CoCp(CO)2 adsorbed on Si-terminated CoSi2(111) precovered with 8.1 Cl per nm² (1.49 nm² cell) was studied in optB88-vdW//rev-vdW-DF2 (remark: the same calculation in rev-vdW-DF2 missed its lab check on clean surfaces; the surface itself rearranges; it binds differently on the clean surface), where its E_ads − E_ads(clean surface), positive if weaker equals 0.69 eV.
Si2Cl6 on CO-covered, Si-terminated Mo3Si(110) (CO coverage 3.0 nm⁻²) (surface cell area 1.35 nm²) was studied in RPBE//rev-vdW-DF2 (remark: the same calculation in rev-vdW-DF2 missed its lab check on clean surfaces; it binds differently on the clean surface), where its E_ads − E_ads(clean surface), positive if weaker equals -0.50 eV.
Within rev-vdW-DF2, MoO2I2 on Mo(321) with 5.4 preadsorbed I atoms per nm² (surface cell area 1.11 nm²) (remark: this method missed its lab check on clean surfaces; the layer rearranges into a higher form than its reference, and a lower one may exist; it may split as it lands) is found to have an E_ads − E_ads(clean surface), positive if weaker of 2.96 eV.
WCl6/CH3-covered tetragonal WSi2(112) (Si-terminated, 4.8 CH3/nm²) (surface cell area 1.24 nm²) was studied in RPBE//rev-vdW-DF2 (remark: the same calculation in rev-vdW-DF2 missed its lab check on clean surfaces; includes a transfer of charge that depends on the cell, and is probably overstated; an adsorbed state may be short-lived; it binds differently on the clean surface), where its E_ads − E_ads(clean surface), positive if weaker equals 1.41 eV.
Within optB88-vdW//rev-vdW-DF2, adsorbed SiH2I on iPr-dad-precovered (0.6 nm⁻²) Ni/Si-terminated NiSi(111) (1.54 nm² cell, iPr-dad: 1,4-diisopropyl-1,4-diazabutadiene) (remark: the same calculation in rev-vdW-DF2 missed its lab check on clean surfaces; the clean surface's cell may differ in width) is found to have an E_ads − E_ads(clean surface), positive if weaker of -0.10 eV.
MoF6/CH3-covered tetragonal MoSi2(112) (Si-terminated, 6.5 CH3/nm²) (surface cell area 1.24 nm²) was studied in RPBE//rev-vdW-DF2 (remark: the same calculation in rev-vdW-DF2 missed its lab check on clean surfaces; the surface itself rearranges; the layer rearranges into a higher form than its reference, and a lower one may exist; a ligand has nearly left the adsorbed molecule; the layer has a lower arrangement that the search missed; may include a further rebuilding of the surface), where its E_ads − E_ads(clean surface), positive if weaker equals 2.10 eV.
Within rev-vdW-DF2, SiH2I2 adsorbed on Si-terminated IrSi(011) (axes b < a < c) precovered with 4.4 PF3 per nm² (surface cell area 1.57 nm²) (remark: this method missed its lab check on clean surfaces; an adsorbed state may be short-lived; it may split as it lands; it binds differently on the clean surface) is found to have an E_ads − E_ads(clean surface), positive if weaker of 0.39 eV.
NO adsorbed on the Rh(111) surface with 1.9 preadsorbed acetylacetonate ligands per nm² (1.57 nm² cell, acac: acetylacetonate) was studied in optB88-vdW//rev-vdW-DF2 (remark: the same calculation in rev-vdW-DF2 missed its lab check on clean surfaces; the clean surface's cell may differ in width), where its E_ads − E_ads(clean surface), positive if weaker equals -0.10 eV.
Within r2SCAN+rVV10//rev-vdW-DF2, atomic H adsorbed on Ir(111) precovered with 3.7 N per nm² (1.61 nm² cell) (remark: the same calculation in rev-vdW-DF2 missed its lab check on clean surfaces; the clean surface's cell may differ in width) is found to have an E_ads − E_ads(clean surface), positive if weaker of 0.01 eV.
Within r2SCAN+rVV10//rev-vdW-DF2, ScCp3 adsorbed on Al/Sc-terminated Al3Sc(111) precovered with 6.9 CH3 per nm² (surface cell area 2.03 nm²) (remark: the same calculation in rev-vdW-DF2 missed its lab check on clean surfaces; it binds differently on the clean surface) is found to have an E_ads − E_ads(clean surface), positive if weaker of 0.85 eV.
Within RPBE//rev-vdW-DF2, SiH3N(CH3)2* on NiSi2(111) (Si-terminated) with 15.6 Ni per nm² pre-adsorbed (surface cell area 1.15 nm²) (remark: the same calculation in rev-vdW-DF2 missed its lab check on clean surfaces; it binds differently on the clean surface) is found to have an E_ads − E_ads(clean surface), positive if weaker of -1.23 eV.
atomic H adsorbed on Al-terminated RuAl(100) precovered with 2.5 acac per nm² (1.61 nm² cell, acac: acetylacetonate) was studied in RPBE//rev-vdW-DF2 (remark: the same calculation in rev-vdW-DF2 missed its lab check on clean surfaces; the clean surface's cell may differ in width), where its E_ads − E_ads(clean surface), positive if weaker equals -0.11 eV.
Al(CH3)2 adsorbed on Al-terminated γ-TiAl(110) precovered with 7.3 I per nm² (1.37 nm² cell) was studied in r2SCAN+rVV10//rev-vdW-DF2 (remark: the same calculation in rev-vdW-DF2 missed its lab check on clean surfaces; the surface itself rearranges; the layer rearranges into a lower form than its reference; an adsorbed state may be short-lived; the layer has a lower arrangement that the search missed; the search may have missed a lower arrangement of the layer; may include a further rebuilding of the surface; the slab's lower magnetic state isn't used; it binds differently on the clean surface), where its E_ads − E_ads(clean surface), positive if weaker equals 0.31 eV.
Within RPBE//rev-vdW-DF2, CH3CH2I on Cp-precovered Ru(0001) (1.9 Cp/nm²) (surface cell area 1.59 nm²) (remark: the same calculation in rev-vdW-DF2 missed its lab check on clean surfaces; the clean surface's cell may differ in width) is found to have an E_ads − E_ads(clean surface), positive if weaker of 0.34 eV.
Co(CO)2 adsorbed on the Al/Co-terminated (110) surface of CoAl precovered with Al at 13.2 nm⁻² (surface cell area 0.91 nm²) was studied in rev-vdW-DF2 (remark: this method missed its lab check on clean surfaces; a ligand is bound by another atom than usual), where its E_ads − E_ads(clean surface), positive if weaker equals -0.73 eV.
Within r2SCAN+rVV10//rev-vdW-DF2, Ti(N(CH3)2)3Cp adsorbed on Si-terminated C54-TiSi2(111) precovered with 7.7 CH3 per nm² (surface cell area 1.82 nm²) (remark: the same calculation in rev-vdW-DF2 missed its lab check on clean surfaces; it binds differently on the clean surface) is found to have an E_ads − E_ads(clean surface), positive if weaker of 0.63 eV.
Within r2SCAN+rVV10//rev-vdW-DF2, SiH2I2 adsorbed on Si-terminated MnP-type RhSi(011) (axes b < a < c) precovered with 15.2 F per nm² (surface cell area 1.58 nm²) (remark: the same calculation in rev-vdW-DF2 missed its lab check on clean surfaces; the surface itself rearranges; the layer rearranges into a lower form than its reference; an adsorbed state may be short-lived; it may split as it lands; the layer has a lower arrangement that the search missed; may include a further rebuilding of the surface; the layer is metastable; it binds differently on the clean surface) is found to have an E_ads − E_ads(clean surface), positive if weaker of 0.42 eV.
Within RPBE//rev-vdW-DF2, CH3 on Me-amd-precovered Co/Si-terminated CoSi(100) (3.2 Me-amd/nm²) (1.56 nm² cell, Me-amd: N,N'-dimethylacetamidinate) (remark: the same calculation in rev-vdW-DF2 missed its lab check on clean surfaces; the layer has a lower arrangement that the search missed; the clean surface's cell may differ in width) is found to have an E_ads − E_ads(clean surface), positive if weaker of 0.58 eV.
Al(C2H5)3 adsorbed on Al-terminated θ-CuAl2(001) precovered with 1.1 iPr-amd per nm² (1.83 nm² cell, iPr-amd: N,N'-diisopropylacetamidinate) was studied in optB88-vdW//rev-vdW-DF2 (remark: the same calculation in rev-vdW-DF2 missed its lab check on clean surfaces; the surface itself rearranges; the layer rearranges into a higher form than its reference, and a lower one may exist; the clean surface's cell may differ in width), where its E_ads − E_ads(clean surface), positive if weaker equals -0.06 eV.
TaCl5* on TaSi2(10-12) (Si-terminated) with 6.5 I per nm² pre-adsorbed (surface cell area 1.53 nm²) was studied in r2SCAN+rVV10//rev-vdW-DF2 (remark: the same calculation in rev-vdW-DF2 missed its lab check on clean surfaces; the surface itself rearranges; an adsorbed state may be short-lived; the search may have missed a lower arrangement of the layer; the clean surface was searched harder than the layer; it binds differently on the clean surface), where its E_ads − E_ads(clean surface), positive if weaker equals 1.27 eV.
atomic O on PtSi(011), Si termination, axis convention b < a < c, precovered by 15.8 Si per nm² (surface cell area 1.58 nm²) was studied in r2SCAN+rVV10//rev-vdW-DF2 (remark: the same calculation in rev-vdW-DF2 missed its lab check on clean surfaces; the surface itself rearranges; the search may have missed a lower arrangement of the layer), where its E_ads − E_ads(clean surface), positive if weaker equals -0.65 eV.
RuF5 adsorbed on Ru/Si-terminated CsCl-type RuSi(110) precovered with 7.2 CH3 per nm² (surface cell area 0.97 nm²) was studied in RPBE//rev-vdW-DF2 (remark: the same calculation in rev-vdW-DF2 missed its lab check on clean surfaces; the surface itself rearranges; the layer rearranges into a higher form than its reference, and a lower one may exist; an adsorbed state may be short-lived), where its E_ads − E_ads(clean surface), positive if weaker equals 3.02 eV.